Simulation summary

wurtzite GaN (P63mc), Be on Ga's site next to Mn on Ga's site, charge +1, Cs symmetry, local vibrational mode: the 3rd highest of 3 found about its light atoms, in a phonon gap | RPBE at r2SCAN's lattice (remark: its lab check passed, but had no case like this) | harmonic wavenumber ν̃ 425 cm-1
adsorbate-free rutile-type GeO2(110), ordered monolayer of the carboxylic acid C11H5F17O2 (R-COOH → RCOO* + H*, R = 1H,1H,2H,2H-perfluorodecyl, H* on a surface anion) | rev-vdW-DF2 (remark: not checked against measurements; sensitive to the slab's thickness; a small difference, which magnifies errors) | differential reaction energy per molecule from 2.24 to 2.80 molecules/nm² (negative = favorable) -2.7 eV | differential reaction energy per molecule from 2.80 to 3.74 molecules/nm² (negative = favorable) -1.1 eV